Calculated properties

BaTa₂Sb₂O₁₁ in Cm / PBEsol (remark: doubtful) / hole mass (harmonic mean over directions): 5.038 m_e
Ag₂CdS₂ in P2₁/c / SOGGA (remark: doubtful: the gap is so narrow that the bands may be inverted) / hole mass (harmonic mean over directions): 1.039 m_e